A neutral nitrogen interstitial defect (Nᵢ) in Ta₃Ti₂VC₆ (space group P-1, No. 2) (24-atom simulation cell) was studied in r2SCAN+SOC, where its density of states within about 0.4 eV of the Fermi energy equals 0.331 states/eV per atom.

Within r2SCAN+SOC, the LaRuIrP₂ (100) surface (space group P4/nmm, No. 129) (6.3 Å slab) is found to have a density of states within about 0.2 eV of the Fermi energy of 0.705 states/eV per atom.

Within PBEsol, the IrGe₄ (001) surface (space group Ccce, No. 68) (5.7 Å slab) is found to have a calculated bandgap of 0.00 eV.

Within LAK, the (010) surface of MgTe (space group Pmmn) (7.0 Å film) is found to have an E_vac − E_CBM of 2.97 eV.